Si-rich hydrogenated amorphous silicon nitride (a-SiN:H, 13 at.% H, Si52N56H16 supercell), reaction Si-H + H2 → Si-H + H2 of one molecule with one Si-H bond, at one Si–H bond of length 1.48 Å chosen for an energetically low product, with nearest neighbours 2 H and 2 N for the attacked atom and 1 Si for the leaving atom
functional: r²SCAN+rVV10
remark: not checked against measurements; the glass is a bond-switching model
energy of the pre-reaction complex relative to the gas-phase molecule and the bare glass: -0.02 eV

rhombohedral ZnInGaO4 [#160], N incorporated on the O sublattice, ordered model, neutral defect with 1 unpaired electron, O site with 3 Ga and 1 Zn nearest neighbors, defect density 1e20 cm⁻³
functional: HSE06 (partly with r²SCAN force constants) + T-matrix and Boltzmann transport
remark: the same calculation in r2SCAN missed its lab check; leaves out scattering by the defect's spin or reorientation; the real, disordered material conducts heat much less well
mode-averaged phonon scattering rate at 1.5 THz due solely to defect-induced mass disorder: 0.00037 ns⁻¹